First-principles data

We ran r2SCAN+U+rVV10 on Bi1 Cl8 Mn2 Rb1 (P-1, #2) and found that its VB1–VB2 splitting in the spin channel of the VBM is 0.06 eV.